Calculated properties

P42/nmc tetragonal ZrO₂, Mg on 9.38% of cation sites, compensating O vacancies on 4.69% of O sites, stress-free, one quasi-random Zr29Mg3O61 cell by DFT-LDA (remark: not checked against measurements) -> tr(ε_∞)/3 5.34
aqueous [WO2(OH)2(H2O)2], distorted octahedral, singlet by B3LYP-D4/C-PCM with no outer waters -> d(W–O_oxo) 1.736 Å, W–OH distance 1.942 Å, W–OH₂ distance 2.371 Å